Relaxed structures from a DFT study of an adatom of Sc on free-standing monolayer 2H-MoSe2

They can include metastable forms and reference structures, such as a clean host or a free molecule. Learned potentials proposed many of the starting structures, and made any amorphous part.

A slab (Mo36ScSe72, charge -1), relaxed in r2SCAN+rVV10:
109
Lattice="19.822 0 0 -9.911 17.1663 0 0 0 19" pbc="T T F"
Se 3.291 1.9 7.213
Se 6.602 1.898 7.172
Se 9.916 1.897 7.171
Se 13.228 1.9 7.212
Se 1.64 4.76 7.213
Se 4.95 4.765 7.163
Se 8.259 4.763 7.153
Se 11.569 4.765 7.163
Se 14.879 4.76 7.213
Se -3.295 7.612 7.193
Se -0.008 7.612 7.193
Se 3.293 7.629 7.172
Se 6.603 7.631 7.153
Se 9.915 7.632 7.153
Se 13.225 7.629 7.172
Se -4.952 10.492 7.18
Se -1.651 10.484 7.186
Se 1.649 10.492 7.18
Se 4.951 10.499 7.172
Se 8.26 10.497 7.164
Se 11.568 10.499 7.172
Se -6.617 13.367 7.193
Se -3.309 13.354 7.186
Se 0.006 13.354 7.186
Se 3.314 13.367 7.192
Se 6.609 13.366 7.214
Se 9.91 13.366 7.214
Se -4.974 16.213 7.193
Se -1.652 16.208 7.179
Se 1.671 16.213 7.192
Se 0.009 1.911 7.283
Se 16.511 1.911 7.284
Se -1.651 4.679 7.299
Se 8.26 16.202 7.282
Se -8.336 16.257 7.298
Se 5.033 16.257 7.297
Mo 4.969 2.868 8.836
Mo 8.259 2.859 8.816
Mo 11.55 2.868 8.836
Mo 3.317 5.729 8.837
Mo 6.61 5.723 8.81
Mo 9.908 5.723 8.809
Mo 13.202 5.729 8.836
Mo -4.949 8.586 8.838
Mo 1.646 8.586 8.838
Mo 4.954 8.583 8.817
Mo 8.259 8.579 8.81
Mo 11.564 8.583 8.817
Mo -6.601 11.447 8.838
Mo -3.302 11.444 8.838
Mo 0 11.444 8.838
Mo 3.298 11.447 8.838
Mo 6.608 11.429 8.837
Mo 9.911 11.429 8.837
Mo -1.651 14.304 8.838
Mo -3.303 17.159 8.838
Mo 0 17.159 8.838
Mo 3.329 0.008 8.879
Mo 13.19 0.008 8.878
Mo 1.701 2.888 8.9
Mo 14.818 2.887 8.9
Mo 0.019 5.738 8.88
Mo 16.5 5.739 8.879
Mo -1.651 8.581 8.851
Mo -4.956 14.306 8.851
Mo 1.654 14.305 8.85
Mo 4.95 14.28 8.879
Mo 8.26 14.251 8.902
Mo 11.569 14.28 8.879
Mo 16.627 0.06 8.955
Mo 19.714 0.06 8.956
Mo 18.171 2.737 8.957
Se 3.371 1.912 10.528
Se 6.624 1.91 10.484
Se 9.895 1.91 10.483
Se 13.148 1.912 10.528
Se -1.651 4.757 10.522
Se 1.69 4.822 10.528
Se 4.978 4.781 10.486
Se 8.259 4.771 10.465
Se 11.541 4.781 10.486
Se 14.829 4.822 10.528
Se 3.315 7.641 10.484
Se 6.611 7.627 10.466
Se 9.908 7.627 10.466
Se 13.204 7.641 10.484
Se -3.306 7.651 10.52
Se 0.002 7.651 10.52
Se -4.953 10.491 10.495
Se -1.651 10.495 10.498
Se 1.65 10.491 10.495
Se 4.95 10.475 10.484
Se 8.259 10.464 10.487
Se 11.569 10.475 10.484
Se -6.588 13.338 10.52
Se -3.299 13.349 10.497
Se -0.004 13.349 10.497
Se 3.286 13.338 10.52
Se 6.578 13.291 10.529
Se 9.941 13.291 10.529
Se -8.268 16.218 10.521
Se -4.934 16.203 10.52
Se -1.651 16.21 10.495
Se 1.632 16.203 10.519
Se 4.965 16.218 10.52
Se 0.217 2.03 10.785
Se 16.303 2.03 10.784
Se 8.259 15.965 10.785
Sc 18.17 0.955 11.847

A slab (Mo36ScSe72, charge -1, net moment 2 μB), relaxed in r2SCAN+rVV10:
109
Lattice="19.822 0 0 -9.911 17.1663 0 0 0 19" pbc="T T F"
Se 3.295 1.898 7.137
Se 6.605 1.896 7.098
Se 9.916 1.897 7.1
Se 13.229 1.896 7.141
Se 1.64 4.765 7.136
Se 4.951 4.765 7.087
Se 8.261 4.763 7.079
Se 11.572 4.764 7.095
Se 14.881 4.767 7.141
Se -3.294 7.613 7.132
Se -0.013 7.604 7.133
Se 3.294 7.632 7.098
Se 6.605 7.632 7.079
Se 9.917 7.632 7.082
Se 13.228 7.633 7.105
Se -4.95 10.493 7.117
Se -1.653 10.483 7.124
Se 1.646 10.49 7.114
Se 4.95 10.499 7.1
Se 8.261 10.499 7.095
Se 11.573 10.499 7.105
Se -6.616 13.367 7.132
Se -3.31 13.353 7.124
Se 0.003 13.353 7.121
Se 3.315 13.368 7.135
Se 6.606 13.368 7.141
Se 9.917 13.363 7.14
Se -4.984 16.213 7.133
Se -1.655 16.206 7.114
Se 1.672 16.213 7.135
Se 0.008 1.913 7.203
Se -1.659 4.676 7.245
Se 5.013 16.245 7.226
Se -8.344 16.251 7.246
Se 16.542 1.894 7.268
Se 8.26 16.238 7.267
Mo 8.259 2.86 8.744
Mo 6.611 5.723 8.735
Mo 9.907 5.724 8.738
Mo 4.956 8.582 8.744
Mo 8.26 8.578 8.738
Mo 11.564 8.583 8.749
Mo 3.312 0.01 8.817
Mo 13.202 0.003 8.823
Mo 1.69 2.884 8.809
Mo 4.973 2.869 8.76
Mo 11.551 2.863 8.765
Mo 14.816 2.897 8.814
Mo 0.015 5.724 8.817
Mo 3.32 5.732 8.761
Mo 13.204 5.732 8.768
Mo 16.496 5.743 8.821
Mo -4.949 8.587 8.775
Mo -1.653 8.582 8.789
Mo 1.649 8.581 8.77
Mo -6.599 11.447 8.775
Mo -3.303 11.444 8.777
Mo -0.001 11.444 8.775
Mo 3.3 11.441 8.77
Mo 6.604 11.432 8.764
Mo 9.915 11.428 8.768
Mo 8.266 14.242 8.814
Mo -4.957 14.304 8.789
Mo -1.652 14.303 8.775
Mo 1.648 14.302 8.788
Mo 4.953 14.291 8.823
Mo 11.569 14.273 8.821
Mo -3.306 17.164 8.77
Mo -0.004 17.164 8.77
Mo 16.536 0.009 8.945
Mo -0.062 0.106 8.932
Mo -1.59 2.756 8.933
Se 6.622 1.914 10.414
Se 9.895 1.914 10.415
Se 4.979 4.781 10.41
Se 8.258 4.773 10.394
Se 11.541 4.78 10.412
Se 3.318 7.638 10.414
Se 6.612 7.625 10.394
Se 9.906 7.625 10.397
Se 13.202 7.64 10.419
Se -4.954 10.491 10.433
Se -1.65 10.495 10.437
Se 1.652 10.486 10.427
Se 4.954 10.473 10.415
Se 8.259 10.464 10.412
Se 11.567 10.473 10.419
Se -3.298 13.349 10.437
Se -0.007 13.347 10.437
Se -1.655 16.214 10.427
Se 3.368 1.924 10.456
Se 13.155 1.922 10.461
Se -1.652 4.781 10.484
Se 1.7 4.815 10.457
Se 14.823 4.816 10.464
Se 0.007 7.644 10.45
Se -3.308 7.655 10.46
Se -6.586 13.334 10.46
Se 3.284 13.329 10.451
Se 6.591 13.291 10.461
Se 9.931 13.288 10.464
Se -8.25 16.205 10.483
Se -4.939 16.21 10.45
Se 1.623 16.206 10.452
Se 4.91 16.185 10.511
Se 0.204 2.026 10.715
Se 16.332 1.986 10.679
Se 8.233 16.01 10.678
Sc 18.181 0.957 11.921

A slab (Mo36ScSe72, charge -1, net moment 4 μB), relaxed in r2SCAN+rVV10:
109
Lattice="19.822 0 0 -9.911 17.1663 0 0 0 19" pbc="T T F"
Se 0 1.936 6.982
Se 3.297 1.908 6.969
Se 6.599 1.906 6.964
Se 9.912 1.905 6.957
Se 13.224 1.906 6.964
Se 16.527 1.908 6.97
Se -1.651 4.775 6.969
Se 1.652 4.775 6.969
Se 4.951 4.763 6.962
Se 8.258 4.764 6.954
Se 11.564 4.764 6.954
Se 14.872 4.763 6.962
Se -3.3 7.633 6.956
Se 0.001 7.631 6.963
Se 3.301 7.633 6.956
Se 6.605 7.625 6.955
Se 9.911 7.626 6.952
Se 13.218 7.625 6.956
Se -4.953 10.491 6.957
Se -1.65 10.494 6.958
Se 1.651 10.494 6.959
Se 4.954 10.491 6.957
Se 8.258 10.485 6.958
Se 11.565 10.485 6.958
Se -6.606 13.348 6.96
Se 6.607 13.348 6.961
Se 9.911 13.335 6.953
Se -3.309 13.356 6.967
Se 0 13.354 6.959
Se 3.31 13.356 6.967
Se -8.294 16.213 7.029
Se -4.968 16.217 6.971
Se -1.654 16.212 6.96
Se 1.655 16.211 6.96
Se 4.968 16.217 6.972
Se 8.292 16.212 7.027
Mo 3.314 0.02 8.638
Mo 6.61 0 8.62
Mo 9.911 -0.001 8.615
Mo 13.212 0 8.62
Mo 16.509 0.019 8.638
Mo -1.663 2.878 8.638
Mo 1.664 2.877 8.637
Mo 4.951 2.861 8.626
Mo 8.26 2.859 8.614
Mo 11.563 2.859 8.614
Mo 14.872 2.861 8.626
Mo -3.307 5.735 8.618
Mo 0 5.73 8.627
Mo 3.308 5.735 8.618
Mo 6.609 5.718 8.612
Mo 9.911 5.719 8.61
Mo 13.214 5.718 8.612
Mo -4.952 8.582 8.612
Mo -1.652 8.589 8.616
Mo 1.653 8.589 8.616
Mo 4.953 8.582 8.612
Mo 8.259 8.575 8.61
Mo 11.564 8.576 8.61
Mo -6.602 11.44 8.617
Mo -3.301 11.443 8.617
Mo 0 11.449 8.616
Mo 3.302 11.443 8.617
Mo 6.603 11.44 8.616
Mo 9.912 11.431 8.619
Mo 8.271 14.238 8.629
Mo 11.552 14.237 8.629
Mo -4.961 14.306 8.627
Mo -1.649 14.305 8.618
Mo 1.65 14.305 8.618
Mo 4.962 14.305 8.627
Mo -0.004 0.094 8.675
Se 3.307 1.916 10.306
Se 6.611 1.908 10.276
Se 9.912 1.907 10.27
Se 13.212 1.908 10.276
Se 16.516 1.916 10.306
Se -1.663 4.798 10.287
Se 1.664 4.797 10.286
Se 4.958 4.774 10.275
Se 8.261 4.767 10.269
Se 11.561 4.767 10.269
Se 14.865 4.774 10.276
Se -3.304 7.639 10.274
Se 0.001 7.641 10.277
Se 3.305 7.638 10.274
Se 6.608 7.626 10.267
Se 9.911 7.625 10.267
Se 13.215 7.626 10.267
Se -4.953 10.486 10.272
Se -1.65 10.495 10.275
Se 1.651 10.495 10.275
Se 4.954 10.486 10.272
Se 8.257 10.476 10.272
Se 11.566 10.476 10.272
Se -6.599 13.329 10.29
Se 6.6 13.33 10.289
Se 9.912 13.318 10.309
Se -3.302 13.35 10.274
Se 0 13.352 10.276
Se 3.303 13.35 10.274
Se -8.238 16.18 10.325
Se -4.944 16.215 10.286
Se -1.648 16.211 10.275
Se 1.649 16.211 10.275
Se 4.944 16.215 10.286
Se 8.235 16.178 10.33
Se 0 2.015 10.401
Sc -0.002 0.015 12.048

A slab (Mo36ScSe72, charge -1), relaxed in HSE06:
109
Lattice="19.6876 0 0 -9.8438 17.05 0 0 0 19" pbc="T T F"
Se 3.266 1.89 7.226
Se 6.557 1.887 7.182
Se 9.85 1.887 7.182
Se 13.141 1.89 7.226
Se 1.629 4.725 7.226
Se 4.917 4.734 7.174
Se 8.204 4.732 7.165
Se 11.49 4.734 7.174
Se 14.778 4.725 7.226
Se -3.273 7.56 7.2
Se -0.007 7.56 7.201
Se 3.272 7.578 7.182
Se 6.559 7.581 7.165
Se 9.848 7.581 7.165
Se 13.136 7.577 7.182
Se -4.919 10.421 7.188
Se -1.64 10.413 7.193
Se 1.638 10.421 7.188
Se 4.918 10.429 7.182
Se 8.204 10.426 7.174
Se 11.489 10.429 7.182
Se -6.574 13.278 7.2
Se -3.287 13.265 7.193
Se 0.006 13.265 7.193
Se 3.293 13.277 7.2
Se 6.567 13.278 7.226
Se 9.84 13.278 7.226
Se -4.941 16.106 7.201
Se -1.64 16.1 7.188
Se 1.66 16.105 7.2
Se 0.007 1.899 7.293
Se 16.4 1.899 7.291
Se -1.64 4.643 7.31
Se 8.203 16.095 7.29
Se -8.284 16.151 7.309
Se 5.003 16.15 7.309
Mo 8.204 2.841 8.82
Mo 4.935 2.851 8.84
Mo 11.472 2.851 8.84
Mo 3.296 5.691 8.84
Mo 6.566 5.686 8.814
Mo 9.842 5.685 8.814
Mo 13.111 5.691 8.84
Mo -4.915 8.529 8.839
Mo 1.635 8.529 8.839
Mo 4.921 8.526 8.82
Mo 8.204 8.523 8.814
Mo 11.486 8.526 8.82
Mo -6.556 11.371 8.839
Mo -3.281 11.367 8.838
Mo 0 11.367 8.838
Mo 3.276 11.371 8.839
Mo 6.564 11.351 8.84
Mo 9.843 11.352 8.84
Mo -1.64 14.208 8.838
Mo -3.281 17.044 8.84
Mo 0 17.043 8.84
Mo 3.307 0.01 8.881
Mo 13.1 0.01 8.881
Mo 1.685 2.867 8.91
Mo 14.723 2.866 8.91
Mo 0.021 5.701 8.881
Mo 16.386 5.701 8.881
Mo -1.64 8.523 8.85
Mo -4.924 14.21 8.85
Mo 1.643 14.21 8.85
Mo 4.918 14.182 8.88
Mo 8.203 14.16 8.91
Mo 11.489 14.183 8.88
Mo 16.522 0.066 8.957
Mo 19.573 0.064 8.957
Mo 18.046 2.711 8.958
Se 3.35 1.899 10.525
Se 6.579 1.897 10.48
Se 9.828 1.897 10.479
Se 13.057 1.899 10.524
Se -1.64 4.724 10.512
Se 4.944 4.75 10.483
Se 8.204 4.74 10.463
Se 11.463 4.749 10.483
Se 1.679 4.793 10.524
Se 14.729 4.793 10.524
Se -3.283 7.6 10.513
Se 0.002 7.601 10.514
Se 3.291 7.591 10.479
Se 6.566 7.577 10.463
Se 9.842 7.577 10.463
Se 13.116 7.591 10.479
Se -4.919 10.421 10.488
Se -1.64 10.425 10.489
Se 1.639 10.421 10.488
Se 4.916 10.405 10.479
Se 8.203 10.395 10.483
Se 11.491 10.405 10.479
Se -6.544 13.249 10.513
Se 3.263 13.249 10.513
Se 6.532 13.201 10.524
Se 9.875 13.201 10.524
Se -3.277 13.259 10.489
Se -0.004 13.259 10.489
Se -8.214 16.11 10.512
Se -4.901 16.094 10.514
Se -1.64 16.1 10.488
Se 1.621 16.094 10.514
Se 4.933 16.11 10.511
Se 0.228 2.026 10.803
Se 16.181 2.025 10.801
Se 8.204 15.844 10.799
Sc 18.049 0.949 11.835

A slab (Mo36ScSe72, charge -1, net moment 4 μB), relaxed in HSE06:
109
Lattice="19.6876 0 0 -9.8438 17.05 0 0 0 19" pbc="T T F"
Se 3.312 1.876 6.946
Se 9.844 1.885 6.944
Se 16.376 1.876 6.946
Se 8.204 4.726 6.943
Se 11.483 4.726 6.943
Se -3.281 7.585 6.942
Se 0 7.593 6.941
Se 3.282 7.585 6.942
Se 6.56 7.569 6.943
Se 9.844 7.569 6.94
Se 13.128 7.569 6.942
Se -4.921 10.42 6.942
Se -1.641 10.427 6.943
Se 1.641 10.427 6.943
Se 4.921 10.42 6.942
Se 8.199 10.409 6.948
Se 11.488 10.409 6.948
Se 0 13.264 6.944
Se -1.643 16.099 6.947
Se 1.643 16.099 6.947
Se 6.566 1.886 6.957
Se 13.122 1.886 6.956
Se 0 1.996 7.005
Se 4.925 4.724 6.954
Se 14.762 4.724 6.954
Se -1.646 4.753 6.973
Se 1.646 4.753 6.973
Se 9.844 13.236 6.958
Se -6.566 13.257 6.951
Se -3.289 13.266 6.953
Se 3.289 13.266 6.953
Se 6.566 13.257 6.951
Se -8.257 16.115 7.046
Se -4.937 16.104 6.968
Se 4.937 16.104 6.968
Se 8.257 16.115 7.046
Mo 3.303 0.019 8.635
Mo 16.385 0.019 8.635
Mo 4.934 2.829 8.614
Mo 8.212 2.834 8.597
Mo 11.476 2.834 8.597
Mo 14.754 2.829 8.614
Mo 1.762 2.851 8.631
Mo 17.926 2.851 8.63
Mo 0 5.732 8.611
Mo 3.303 5.704 8.6
Mo 6.569 5.675 8.594
Mo 9.844 5.675 8.591
Mo 13.119 5.675 8.594
Mo 16.385 5.704 8.6
Mo -4.922 8.528 8.591
Mo -1.638 8.538 8.594
Mo 1.638 8.538 8.594
Mo 4.922 8.528 8.591
Mo 8.201 8.512 8.59
Mo 11.486 8.512 8.59
Mo 9.844 11.339 8.603
Mo -6.554 11.359 8.599
Mo -3.282 11.367 8.594
Mo 0 11.373 8.593
Mo 3.282 11.367 8.594
Mo 6.554 11.359 8.599
Mo 8.212 14.122 8.624
Mo 11.476 14.122 8.624
Mo -4.928 14.204 8.61
Mo -1.639 14.207 8.597
Mo 1.639 14.207 8.597
Mo 4.928 14.204 8.61
Mo -3.273 17.041 8.606
Mo 0 17.043 8.597
Mo 3.273 17.041 8.606
Mo 0 0.161 8.683
Se 9.844 1.886 10.249
Se 8.208 4.731 10.243
Se 11.48 4.731 10.243
Se -3.286 7.594 10.245
Se 3.286 7.594 10.245
Se 6.561 7.571 10.239
Se 9.844 7.568 10.239
Se 13.126 7.571 10.239
Se -4.917 10.413 10.245
Se -1.64 10.428 10.244
Se 1.64 10.428 10.244
Se 4.917 10.413 10.245
Se 8.196 10.395 10.245
Se 11.492 10.395 10.245
Se -3.278 13.257 10.248
Se 0 13.26 10.246
Se 3.278 13.257 10.248
Se 3.333 1.888 10.316
Se 6.583 1.888 10.254
Se 13.105 1.888 10.254
Se 16.355 1.888 10.316
Se 0 2.098 10.341
Se 4.934 4.741 10.25
Se 14.753 4.741 10.25
Se -1.665 4.788 10.251
Se 1.665 4.788 10.251
Se 0 7.61 10.258
Se -6.548 13.231 10.271
Se 6.548 13.23 10.271
Se 9.844 13.204 10.283
Se -8.188 16.065 10.273
Se -4.903 16.094 10.265
Se -1.633 16.095 10.251
Se 1.634 16.095 10.251
Se 4.903 16.094 10.265
Se 8.187 16.065 10.273
Sc -0.001 0.065 12.06

A slab (Mo36ScSe72, charge -1, net moment 2 μB), relaxed in HSE06:
109
Lattice="19.6876 0 0 -9.8438 17.05 0 0 0 19" pbc="T T F"
Se 8.201 4.727 7.145
Se 6.559 7.579 7.144
Se 9.848 7.576 7.147
Se 3.277 1.878 7.209
Se 6.557 1.877 7.163
Se 9.836 1.877 7.166
Se 13.101 1.87 7.188
Se 1.636 4.744 7.201
Se 4.917 4.73 7.155
Se 11.486 4.723 7.166
Se 14.778 4.736 7.219
Se -3.271 7.569 7.196
Se -0.008 7.56 7.201
Se 3.274 7.584 7.164
Se 13.137 7.579 7.169
Se -4.917 10.421 7.18
Se -1.639 10.415 7.187
Se 1.64 10.426 7.177
Se 4.919 10.432 7.164
Se 8.203 10.424 7.16
Se 11.493 10.423 7.17
Se -6.573 13.27 7.197
Se -3.288 13.262 7.187
Se 0.005 13.264 7.184
Se 3.299 13.284 7.199
Se 6.57 13.283 7.215
Se 9.851 13.262 7.21
Se -4.947 16.097 7.194
Se -1.646 16.093 7.176
Se 1.655 16.101 7.2
Se 0.032 1.904 7.267
Se -1.642 4.67 7.311
Se -8.281 16.128 7.316
Se 8.227 16.124 7.345
Se 4.989 16.153 7.3
Se 16.438 1.919 7.384
Mo 4.942 2.845 8.82
Mo 8.195 2.835 8.804
Mo 11.454 2.828 8.829
Mo 3.3 5.697 8.821
Mo 6.565 5.683 8.793
Mo 9.835 5.68 8.796
Mo 13.105 5.696 8.826
Mo -4.916 8.533 8.832
Mo -1.64 8.531 8.847
Mo 1.642 8.534 8.826
Mo 4.924 8.529 8.801
Mo 8.202 8.518 8.795
Mo 11.484 8.522 8.806
Mo 9.845 11.342 8.828
Mo -6.554 11.365 8.832
Mo -3.279 11.367 8.833
Mo 0.002 11.37 8.831
Mo 3.283 11.37 8.827
Mo 6.561 11.352 8.825
Mo -4.923 14.205 8.846
Mo -1.641 14.205 8.831
Mo 1.638 14.205 8.844
Mo -3.284 17.04 8.828
Mo -0.012 17.041 8.83
Mo 13.096 0.009 8.882
Mo 1.694 2.885 8.871
Mo 14.62 2.861 8.887
Mo -3.303 5.726 8.885
Mo 0.031 5.697 8.879
Mo 8.223 14.132 8.892
Mo 4.921 14.202 8.882
Mo 11.486 14.154 8.883
Mo -6.543 17.044 8.877
Mo 16.453 0.004 9
Mo -0.042 0.108 8.993
Mo -1.507 2.781 9.014
Se 8.198 4.737 10.445
Se 6.566 7.573 10.443
Se 9.838 7.571 10.445
Se 3.352 1.905 10.501
Se 6.575 1.895 10.466
Se 9.81 1.893 10.47
Se 13.019 1.889 10.545
Se 4.947 4.747 10.46
Se 11.454 4.743 10.462
Se 1.701 4.795 10.517
Se 14.711 4.794 10.51
Se -3.287 7.618 10.515
Se 0.014 7.604 10.5
Se 3.298 7.593 10.464
Se 13.11 7.589 10.468
Se -4.919 10.42 10.483
Se -1.636 10.43 10.486
Se 1.644 10.422 10.477
Se 4.921 10.403 10.466
Se 8.2 10.386 10.466
Se 11.491 10.394 10.469
Se -6.539 13.235 10.511
Se 3.266 13.244 10.502
Se 6.543 13.197 10.515
Se 9.871 13.176 10.524
Se -3.275 13.257 10.485
Se -0.006 13.257 10.485
Se -8.182 16.082 10.53
Se -4.899 16.092 10.505
Se -1.648 16.097 10.48
Se 1.606 16.09 10.503
Se -1.635 4.791 10.55
Se 4.886 16.091 10.551
Se 16.235 2.056 10.673
Se 8.186 15.853 10.749
Se 0.223 2.018 10.793
Sc 18.014 0.937 11.856

A slab (Mo36ScSe72, charge -1, net moment 2 μB), relaxed in HSE06:
109
Lattice="19.6876 0 0 -9.8438 17.05 0 0 0 19" pbc="T T F"
Se 3.318 1.882 6.942
Se 9.845 1.887 6.939
Se 16.373 1.874 6.938
Se 8.206 4.729 6.939
Se 11.484 4.728 6.938
Se 14.762 4.725 6.949
Se -3.283 7.585 6.937
Se -0.001 7.593 6.937
Se 3.28 7.584 6.938
Se 6.56 7.572 6.939
Se 9.844 7.573 6.936
Se 13.126 7.572 6.937
Se -4.922 10.422 6.937
Se -1.643 10.427 6.938
Se 1.639 10.426 6.938
Se 4.917 10.419 6.938
Se 8.197 10.414 6.944
Se 11.485 10.415 6.944
Se -6.566 13.263 6.95
Se -3.288 13.268 6.947
Se -0.001 13.264 6.939
Se 3.285 13.265 6.948
Se 6.555 13.252 6.939
Se -1.64 16.101 6.943
Se 1.643 16.099 6.942
Se 6.571 1.889 6.952
Se 13.12 1.886 6.951
Se 0.003 1.993 7.008
Se 4.928 4.728 6.951
Se -1.646 4.751 6.97
Se 1.647 4.753 6.97
Se 9.849 13.247 6.958
Se -8.24 16.121 7.032
Se -4.932 16.108 6.964
Se 4.937 16.102 6.964
Se 8.26 16.112 7.044
Mo 3.308 0.024 8.631
Mo 16.384 0.02 8.628
Mo 4.941 2.832 8.61
Mo 8.215 2.836 8.593
Mo 11.477 2.836 8.592
Mo 14.752 2.829 8.608
Mo 17.919 2.846 8.627
Mo 1.77 2.853 8.631
Mo 0 5.732 8.606
Mo 3.303 5.705 8.597
Mo 6.57 5.679 8.59
Mo 9.845 5.679 8.586
Mo 13.119 5.677 8.588
Mo 16.385 5.704 8.595
Mo -4.923 8.53 8.585
Mo -1.64 8.538 8.589
Mo 1.637 8.538 8.59
Mo 4.92 8.528 8.587
Mo 8.201 8.516 8.586
Mo 11.486 8.517 8.586
Mo 9.84 11.345 8.598
Mo -6.555 11.363 8.594
Mo -3.283 11.369 8.589
Mo -0.002 11.373 8.588
Mo 3.278 11.366 8.59
Mo 6.548 11.359 8.595
Mo 8.188 14.115 8.618
Mo 11.482 14.145 8.622
Mo -4.925 14.206 8.605
Mo -1.639 14.208 8.592
Mo 1.636 14.207 8.592
Mo 4.925 14.202 8.605
Mo -3.268 17.045 8.602
Mo 0.002 17.045 8.592
Mo 3.273 17.041 8.601
Mo 0.019 0.148 8.676
Se 9.846 1.888 10.244
Se 13.104 1.889 10.249
Se 4.937 4.745 10.246
Se 8.21 4.734 10.239
Se 11.481 4.734 10.238
Se 14.753 4.742 10.244
Se -1.665 4.786 10.246
Se 1.665 4.79 10.249
Se -3.287 7.594 10.24
Se 3.285 7.595 10.242
Se 6.562 7.575 10.235
Se 9.844 7.572 10.234
Se 13.125 7.575 10.234
Se -4.918 10.415 10.24
Se -1.642 10.428 10.239
Se 1.637 10.427 10.24
Se 4.913 10.412 10.241
Se 8.193 10.4 10.241
Se 11.489 10.401 10.24
Se -3.276 13.258 10.243
Se -0.001 13.26 10.242
Se 3.274 13.256 10.243
Se -1.631 16.096 10.247
Se 1.634 16.095 10.247
Se 3.344 1.892 10.315
Se 6.588 1.891 10.251
Se 16.348 1.884 10.313
Se -0.001 2.091 10.314
Se -0.002 7.61 10.253
Se -6.546 13.234 10.263
Se 6.536 13.227 10.274
Se 9.845 13.214 10.275
Se -8.175 16.072 10.272
Se -4.897 16.096 10.261
Se 4.904 16.093 10.259
Se 8.193 16.067 10.266
Sc -0.014 0.065 12.064

A slab (Mo36ScSe72, charge -2, net moment 1 μB), relaxed in r2SCAN+rVV10:
109
Lattice="19.822 0 0 -9.911 17.1663 0 0 0 19" pbc="T T F"
Se 3.288 1.898 7.145
Se 6.602 1.894 7.105
Se 9.917 1.894 7.105
Se 13.231 1.897 7.145
Se 1.636 4.759 7.145
Se 4.948 4.763 7.094
Se 8.26 4.762 7.084
Se 11.571 4.763 7.094
Se 14.883 4.758 7.145
Se -3.292 7.61 7.13
Se -0.012 7.61 7.13
Se 3.29 7.63 7.105
Se 6.602 7.632 7.084
Se 9.917 7.632 7.084
Se 13.228 7.63 7.105
Se -4.95 10.493 7.116
Se -1.652 10.484 7.123
Se 1.646 10.493 7.116
Se 4.947 10.501 7.105
Se 8.259 10.499 7.094
Se 11.571 10.501 7.105
Se -6.618 13.371 7.13
Se -3.309 13.354 7.123
Se 0.005 13.354 7.123
Se 3.314 13.37 7.129
Se 6.607 13.369 7.145
Se 9.911 13.37 7.145
Se -4.978 16.211 7.13
Se -1.652 16.206 7.116
Se 1.674 16.211 7.13
Se 0 1.907 7.215
Se 16.519 1.906 7.214
Se 8.259 16.213 7.215
Se -1.651 4.658 7.256
Se -8.354 16.268 7.256
Se 5.05 16.266 7.255
Mo 8.259 2.859 8.748
Mo 6.611 5.724 8.74
Mo 9.908 5.724 8.74
Mo 4.954 8.584 8.748
Mo 8.259 8.578 8.739
Mo 11.565 8.584 8.748
Mo 3.33 0.01 8.818
Mo 13.188 0.01 8.817
Mo 1.694 2.886 8.822
Mo 4.968 2.866 8.767
Mo 11.551 2.866 8.767
Mo 14.825 2.884 8.822
Mo 0.023 5.739 8.818
Mo 3.315 5.729 8.767
Mo 13.204 5.729 8.767
Mo 16.496 5.739 8.817
Mo -4.947 8.587 8.773
Mo -1.652 8.582 8.789
Mo 1.644 8.587 8.773
Mo -6.6 11.449 8.773
Mo -3.302 11.445 8.776
Mo -0.002 11.445 8.776
Mo 3.296 11.448 8.773
Mo 6.607 11.43 8.766
Mo 9.912 11.431 8.767
Mo -4.956 14.305 8.789
Mo -1.652 14.302 8.776
Mo 1.652 14.305 8.788
Mo 4.951 14.276 8.817
Mo 8.259 14.256 8.822
Mo 11.567 14.277 8.817
Mo -3.304 17.157 8.773
Mo 0 17.156 8.773
Mo 16.653 0.078 8.92
Mo 19.686 0.078 8.921
Mo 18.17 2.703 8.921
Se 6.622 1.91 10.416
Se 9.897 1.91 10.416
Se 4.977 4.78 10.415
Se 8.259 4.772 10.396
Se 11.542 4.78 10.415
Se 3.314 7.639 10.416
Se 6.612 7.627 10.396
Se 9.907 7.627 10.396
Se 13.205 7.639 10.416
Se -4.954 10.491 10.43
Se -1.652 10.495 10.436
Se 1.65 10.491 10.43
Se 4.952 10.476 10.416
Se 8.259 10.466 10.415
Se 11.567 10.476 10.416
Se -3.299 13.348 10.436
Se -0.005 13.348 10.436
Se -1.652 16.21 10.43
Se 3.364 1.917 10.461
Se 13.155 1.916 10.461
Se -1.651 4.754 10.464
Se 1.691 4.815 10.462
Se 14.829 4.815 10.461
Se -3.306 7.65 10.457
Se 0.003 7.651 10.457
Se -6.59 13.338 10.457
Se 3.286 13.338 10.457
Se 6.585 13.294 10.461
Se 9.933 13.295 10.461
Se -8.272 16.22 10.464
Se -4.935 16.204 10.457
Se 1.632 16.203 10.457
Se 4.967 16.218 10.463
Se 0.205 2.024 10.744
Se 16.315 2.023 10.742
Se 8.258 15.977 10.742
Sc 18.171 0.953 11.916
